Simulation summary

crystal & symmetry & system & functional & remark & result \\
\hline
c-boron nitride & - & Mn$_{B}$ center, net spin 3 μB at charge +1 and 4 μB at charge 0, in a metastable form at charge +1 & HSE06 + one-dimensional multiphonon theory & from an extrapolated curve; such values missed their lab check badly, and real capture can be far faster & hole trapping cross-section at 300 K, direct multiphonon mechanism, trap charge 0 before capture 8.3e-18 cm²; hole trapping cross-section at 150 K, direct multiphonon mechanism, trap charge 0 before capture 9.2e-18 cm²; hole trapping cross-section at 450 K, direct multiphonon mechanism, trap charge 0 before capture 1.1e-17 cm²; direct multiphonon hole capture coefficient at 300 K for the defect in charge state 0 9.7e-11 cm³/s; apparent activation energy E$_{σ}$ for hole capture at charge 0, from the cross-section near 300 K 0.01 eV \\
silicon & - & Te$_{Si}$–B$_{Si}$ complex, net spin 0 μB at charge +1 and 1 μB at charge 0 & r2SCAN + one-dimensional multiphonon theory with HSE06 coupling & depends on the cell's size; other routes probably dominate; such values missed their lab check badly, and real capture can be far faster & electron-capture cross section of the +1 charge state at 300 K, direct multiphonon process 2.6e-14 cm² \\
HZO & Pc & H$_{i}$–Ta$_{Hf}$ complex, net spin 0 μB at charge 0 and 1 μB at charge -1, in a metastable form at charge -1 & DD-r2SCAN + one-dimensional multiphonon theory with HSE06 coupling & from an extrapolated curve; such values missed their lab check badly, and real capture can be far faster & electron-capture cross section of the 0 charge state at 300 K, direct multiphonon process 2.2e-15 cm² \\
4H-SiC & P63mc & interstitial C next to interstitial O, net spin 1 μB at charge +1 and 0 μB at charge 0 & HISS + one-dimensional multiphonon theory with HSE06 coupling & from an extrapolated curve; such values missed their lab check badly, and real capture can be far faster & hole trapping cross-section at 300 K, direct multiphonon mechanism, trap charge 0 before capture 1.2e-19 cm² \\
monoclinic zirconium dioxide & P2$_{1}$/c & C$_{i}$ center, net spin 1 μB at charge -3 and 0 μB at charge -4, in a metastable form at charge -4 & HSE06 + one-dimensional multiphonon theory & one charge is never the lowest (negative U); the same atoms are lower as another defect; the repulsion is overstated; such values missed their lab check badly, and real capture can be far faster & electron-capture cross section of the -3 charge state at 300 K, direct multiphonon process 1.6e-19 cm²; electron-capture cross section of the -3 charge state at 150 K, direct multiphonon process 5.3e-21 cm²; electron-capture cross section of the -3 charge state at 450 K, direct multiphonon process 7.1e-19 cm²; electron trapping coefficient at 300 K via direct multiphonon emission, trap charge state -3 prior to capture 1e-12 cm³/s; activation energy of the electron capture cross-section near 300 K, charge state -3 0.11 eV \\
β-gallium(III) oxide & C2/m & H$_{i}$–V$_{Ga}$ complex, on the Ga site with 4 O neighbours at a mean 1.84 Å, net spin 1 μB at charge +1 and 2 μB at charge 0, in a metastable form at charge +1 & HSE06 + one-dimensional multiphonon theory & may be a broken-symmetry spin state; one charge is never the lowest (negative U); the spin is unsure; the carrier's state changes on the way, so the curve is extrapolated; from an extrapolated curve; other routes probably dominate; such values missed their lab check badly, and real capture can be far faster & electron-capture cross section of the +1 charge state at 300 K, direct multiphonon process 8.9e-24 cm²; electron-capture cross section of the +1 charge state at 450 K, direct multiphonon process 1.6e-22 cm²; electron trapping coefficient at 300 K via direct multiphonon emission, trap charge state +1 prior to capture 2e-16 cm³/s; activation energy of the electron capture cross-section near 300 K, charge state +1 0.15 eV \\
rutile germania & P4$_{2}$/mnm & Ni$_{Ge}$ center, net spin 1 μB at charge -1 and 2 μB at charge -2 & HISS + one-dimensional multiphonon theory with HSE06 coupling & from an extrapolated curve; other routes probably dominate; such values missed their lab check badly, and real capture can be far faster & hole trapping cross-section at 300 K, direct multiphonon mechanism, trap charge -2 before capture 2.4e-23 cm² \\
gallium(III) arsenide & - & As$_{i}$ center, net spin 1 μB at charge 0 and 0 μB at charge -1, in a metastable form at charge 0 & r2SCAN + one-dimensional multiphonon theory with HSE06 coupling & other routes probably dominate; such values missed their lab check badly, and real capture can be far faster & electron-capture cross section of the 0 charge state at 300 K, direct multiphonon process 3.2e-16 cm² \\
gallium(III) nitride & - & Be$_{i}$–Li$_{Ga}$ complex, net spin 1 μB at charge +1 and 0 μB at charge 0 & HISS + one-dimensional multiphonon theory with HSE06 coupling & it has rearranged away from the named sites; the same atoms are lower as another defect; near or past the s-wave limit, so it only shows fast capture; such values missed their lab check badly, and real capture can be far faster & hole trapping cross-section at 300 K, direct multiphonon mechanism, trap charge 0 before capture 5.5e-14 cm² \\
α-aluminum oxide & - & Ta$_{i}$ center, net spin 1 μB at charge +2 and 2 μB at charge +1 & DD-r2SCAN + one-dimensional multiphonon theory with HSE06 coupling & one charge is never the lowest (negative U); other routes probably dominate; such values missed their lab check badly, and real capture can be far faster & electron-capture cross section of the +2 charge state at 300 K, direct multiphonon process 8.3e-24 cm² \\
indium(III) phosphide & - & Cu$_{In}$ center, net spin 2 μB at charge 0 and 1 μB at charge -1 & r2SCAN + one-dimensional multiphonon theory with HSE06 coupling & from an extrapolated curve; such values missed their lab check badly, and real capture can be far faster & hole trapping cross-section at 300 K, direct multiphonon mechanism, trap charge -1 before capture 1.7e-14 cm² \\
β-silicon nitride & - & C$_{Si}$–C$_{Si}$ complex, net spin 1 μB at charge -1 and 0 μB at charge -2, in a metastable form at charge -2 & r2SCAN + one-dimensional multiphonon theory with HSE06 coupling & one charge is never the lowest (negative U); from an extrapolated curve; other routes probably dominate; such values missed their lab check badly, and real capture can be far faster & hole trapping cross-section at 300 K, direct multiphonon mechanism, trap charge -2 before capture 1.2e-24 cm² \\